First-principles data

Task: estimate the GFN1-xTB (tight binding) result for rhombohedral Ga6InP7 [R3m] (-2% isotropic strain within the (0001) plane).
Answer: ΔE vs. the undeformed cell 8.864 meV per atom and average of the two in-plane principal stresses (tension taken as positive) -3.213 GPa